Calculated properties

According to HISS, the Ta_Hf-Sn_Hf associate in m-hafnium oxide (total spin moment of 1 μB in the 0 charge state and 0 μB in the -1 charge state) (remark: one charge is never the lowest (negative U); such values missed their lab check) has an emission FWHM at 0 K for electron capture in charge state 0 of 0.54 eV.
At the PBEsol level, volume diffusion of Ga in fcc Rh (remark: the same calculation in r2SCAN missed its lab check) shows an Em of the Ga–vacancy complex on Rh sites of 1.78 eV.